DFT results

Task: estimate the rev-vdW-DF2 result for the reaction acac* + CH3OH* → Hacac* + CH3O* on Rh(211) (Hacac: acetylacetone (enol), acac: acetylacetonate).
Answer: O-H distance in the transition state (breaking bond) 1.29 Å, O-H distance in the transition state (forming bond) 1.15 Å, magnitude of the transition state's imaginary frequency (rigid slab) 407 cm-1, net Bader charge on the adsorbate in the transition state -0.69 e and zero-point correction to the forward barrier -0.10 eV